* V2Fe (Cmcm, no. 63): OFR2 N(E) within ~0.2 eV of EF 0.943 states/eV per atom
* CuGa2S4 (I-4, no. 82): HSE06 hybrid DFT (remark: doubtful: the run may have ended in a false, metastable or unconverged electronic or spin state) N(E) within ~0.2 eV of EF 0.657 states/eV per atom
* Gd2B (R-3m, no. 166): GGA-PBEsol N(E) within ~0.2 eV of EF 1.564 states/eV per atom, average band velocity magnitude at EF 1.638 10⁵ m/s, spin polarisation of the electronic states near the Fermi level -3.75 %, largest local spin magnetic moment μ_spin 7.004 μ_B
* Sn3Sb2 (P-3m1, no. 164): SCAN N(E) within ~0.2 eV of EF 0.464 states/eV per atom
* Mo3Co2Ni (P-6m2), on the lattice of Mo3Ru2Ni: GGA-PBEsol N(E) within ~0.2 eV of EF 1.103 states/eV per atom, spin polarisation of the electronic states near the Fermi level -11.83 %, largest local spin magnetic moment μ_spin 0.665 μ_B
* Ti3Se2S4 (C2/m, no. 12), at 1 GPa: rVV10 N(E) within ~0.2 eV of EF 0.229 states/eV per atom
* Pt2Si3 (P63/mmc, no. 194): AM05 N(E) within ~0.2 eV of EF 0.282 states/eV per atom
* Ti2S (P63/mmc, no. 194): r2SCAN meta-GGA N(E) within ~0.2 eV of EF 0.691 states/eV per atom, isotropically averaged Drude plasma energy 1.956 eV, Drude plasma frequency for light polarized in the basal plane 1.929 eV, Drude plasma energy ħω_p along the c axis 2.009 eV, direction-averaged ρλ 27.41 10⁻¹⁶ Ω m², basal-plane ρλ 26.28 10⁻¹⁶ Ω m²
* HfPdNiAl (F-43m, no. 216): GGA-PBEsol N(E) within ~0.2 eV of EF 0.651 states/eV per atom, average band velocity magnitude at EF 4.186 10⁵ m/s, isotropically averaged Drude plasma energy 4.733 eV, direction-averaged ρλ 10.18 10⁻¹⁶ Ω m²
* HfZrSi (P63/mmc, no. 194): WC N(E) within ~0.2 eV of EF 0.403 states/eV per atom
* YTi2InC (P4/mmm), on the lattice of ScTi2InC: GGA-PBEsol N(E) within ~0.2 eV of EF 0.649 states/eV per atom, isotropically averaged Drude plasma energy 3.346 eV, Drude plasma frequency for light polarized in the basal plane 3.285 eV, Drude plasma energy ħω_p along the c axis 3.464 eV, direction-averaged ρλ 14.61 10⁻¹⁶ Ω m², basal-plane ρλ 14.40 10⁻¹⁶ Ω m²
* TiZr3Mo2C3 (P3m1, no. 156): r2SCAN meta-GGA N(E) within ~0.2 eV of EF 0.956 states/eV per atom